{"formula": "BaSb2Al2O7", "sg": "R32", "xc": "HSE", "calculated electronic band gap [eV]": 4.5}
{"formula": "NbW3", "sg": "Immm", "xc": "r2SCAN+SOC", "density of states within about 0.4 eV of the Fermi energy [states/eV per atom]": 0.380}
{"formula": "WCu4Al3", "sg": "P4/mmm", "xc": "HSE", "calculated electronic band gap [eV]": 0.0}
{"formula": "LaRh2NiGa4", "sg": "R-3m", "case": "(10-10) surface, 6.0 Å film", "xc": "r²SCAN", "density of states within about 0.2 eV of the Fermi energy [states/eV per atom]": 0.691}